DFT results

adsorbate-free Mo(110), surface Mo atom (bonded to 10 Mo, and to Br of the adsorbate; level with the adsorbate-free surface's top heavy atom; one of 9 alike) beside reacted SiBr4 (split into BrSi (on Mo) and 3 × Br (on Mo)), coverage = 0.89/nm2 by RPBE ΔSCF on r2SCAN+rVV10 geometries (remark: its lab check passed, but had no case like this; other products may be lower) => EB(Mo 3d5/2) (EF = 0, calibrated to one experimental line) 227.72 eV, ΔEB(Mo 3d5/2) relative to the substrate line -0.17 eV